First-principles data

formula & symmetry & case & method & remark & VBM depth below vacuum [eV] \\
\hline
BiSbSeTe2 & Pm, monoclinic & nanosheet, 1-layer & LDA & doubtful & 5.86 \\